Crystal	Symmetry	Theory	Result	measured
Co2P-type MnFeP	-	r2SCAN + SOC	magnetocrystalline anisotropy energy per unit volume 0.13 MJ/m³; magnetic anisotropy energy (MAE) 0.014 meV per magnetic atom; anisotropy field 0.25 T; hardness parameter κ 0.31; theoretical maximum energy product 217 kJ/m³	-
Zr₂Ta₃Fe	P6₃/mmc	r2SCAN + SOC	magnetocrystalline anisotropy energy per unit volume -1.72 MJ/m³; magnetic anisotropy energy (MAE) -1.2 meV per magnetic atom	-
PdRuCl₆	C2/m	r2SCAN + SOC	magnetocrystalline anisotropy energy per unit volume 0.13 MJ/m³; magnetic anisotropy energy (MAE) 0.15 meV per magnetic atom	-
Hf₄CoPd	P4/mcc	r2SCAN + SOC	magnetocrystalline anisotropy energy per unit volume -0.15 MJ/m³; magnetic anisotropy energy (MAE) -0.10 meV per magnetic atom	-
Y₃Fe₆Co₂Ni	R3̄m	r2SCAN + SOC	magnetocrystalline anisotropy energy per unit volume 0.50 MJ/m³; magnetic anisotropy energy (MAE) 0.065 meV per magnetic atom; anisotropy field 1.1 T; hardness parameter κ 0.72; theoretical maximum energy product 241 kJ/m³	-
ScCoGa	C2/m	r2SCAN + SOC	magnetocrystalline anisotropy energy per unit volume 0.16 MJ/m³; magnetic anisotropy energy (MAE) 0.046 meV per magnetic atom	-
AuVSe₂	P6₃/mmc	r2SCAN + SOC	magnetocrystalline anisotropy energy per unit volume -0.50 MJ/m³; magnetic anisotropy energy (MAE) -0.26 meV per magnetic atom	-
Ta₂VSe₂S₄	R3m	r2SCAN + SOC	magnetocrystalline anisotropy energy per unit volume -5.12 MJ/m³; magnetic anisotropy energy (MAE) -5.7 meV per magnetic atom	-
Fe3GaC	R-3m	r2SCAN + SOC	magnetocrystalline anisotropy energy per unit volume 0.88 MJ/m³; magnetic anisotropy energy (MAE) 0.10 meV per magnetic atom	-
Cr3Pt5	Cmmm	r2SCAN + SOC	magnetocrystalline anisotropy energy per unit volume 3.20 MJ/m³; magnetic anisotropy energy (MAE) 0.78 meV per magnetic atom; anisotropy field 26 T; hardness parameter κ 6.36; theoretical maximum energy product 20 kJ/m³	-
CoPd₆Pt	C2/m	r2SCAN + SOC	magnetocrystalline anisotropy energy per unit volume 1.38 MJ/m³; magnetic anisotropy energy (MAE) 1.0 meV per magnetic atom; anisotropy field 7.6 T; hardness parameter κ 2.88; theoretical maximum energy product 41 kJ/m³	-
MnPd₅Au₆	Cmmm	r2SCAN + SOC	magnetocrystalline anisotropy energy per unit volume 0.022 MJ/m³; magnetic anisotropy energy (MAE) 0.027 meV per magnetic atom	-
CoRuS4	P21/c	r2SCAN + SOC	magnetocrystalline anisotropy energy per unit volume 0.28 MJ/m³; magnetic anisotropy energy (MAE) 0.16 meV per magnetic atom	-
La3Co7B2	C2/m	r2SCAN + SOC	magnetocrystalline anisotropy energy per unit volume 0.11 MJ/m³; magnetic anisotropy energy (MAE) 0.016 meV per magnetic atom; anisotropy field 1.1 T; hardness parameter κ 1.56; theoretical maximum energy product 11 kJ/m³	-
L10 CoNi	-	r2SCAN + SOC	magnetocrystalline anisotropy energy per unit volume 0.70 MJ/m³; magnetic anisotropy energy (MAE) 0.046 meV per magnetic atom; anisotropy field 1.2 T; hardness parameter κ 0.66; theoretical maximum energy product 398 kJ/m³	Co0.5Ni0.5 (alloy, Fm-3m): magnetic anisotropy constant -0.0108 MJ/m³ (293 K, K1; composition in %)
Ti₅Sb₃	P6₃/mcm	r2SCAN + SOC	magnetocrystalline anisotropy energy per unit volume 0.47 MJ/m³; magnetic anisotropy energy (MAE) 0.15 meV per magnetic atom	-
YFeCoSi₂	I4̄m2	r2SCAN + SOC	magnetocrystalline anisotropy energy per unit volume 0.052 MJ/m³; magnetic anisotropy energy (MAE) 0.012 meV per magnetic atom	-
Ti₄NbCo	C2/m	r2SCAN + SOC	magnetocrystalline anisotropy energy per unit volume 0.030 MJ/m³; magnetic anisotropy energy (MAE) 0.018 meV per magnetic atom	-
Fe₂Pd₆Ge	Fmmm	r2SCAN + SOC	magnetocrystalline anisotropy energy per unit volume 0.48 MJ/m³; magnetic anisotropy energy (MAE) 0.20 meV per magnetic atom; anisotropy field 1.7 T; hardness parameter κ 1.12; theoretical maximum energy product 97 kJ/m³	-
Zr₃FeZn₂	P4/mmm	r2SCAN + SOC	magnetocrystalline anisotropy energy per unit volume 0.12 MJ/m³; magnetic anisotropy energy (MAE) 0.081 meV per magnetic atom	-
Co4PdGa5	P4/mmm	r2SCAN + SOC	magnetocrystalline anisotropy energy per unit volume -0.039 MJ/m³; magnetic anisotropy energy (MAE) -0.0075 meV per magnetic atom	-
GdBiO₃	R3̄	r2SCAN + SOC	magnetocrystalline anisotropy energy per unit volume -0.12 MJ/m³; magnetic anisotropy energy (MAE) -0.062 meV per magnetic atom	-
Li6Ru2O7	P-1	r2SCAN + SOC	magnetocrystalline anisotropy energy per unit volume 1.88 MJ/m³; magnetic anisotropy energy (MAE) 0.82 meV per magnetic atom; anisotropy field 14 T; hardness parameter κ 4.59; theoretical maximum energy product 22 kJ/m³	-
VMnNi₁₄	P4/mmm	r2SCAN + SOC	magnetocrystalline anisotropy energy per unit volume 0.66 MJ/m³; magnetic anisotropy energy (MAE) 0.051 meV per magnetic atom; anisotropy field 2.3 T; hardness parameter κ 1.24; theoretical maximum energy product 107 kJ/m³	-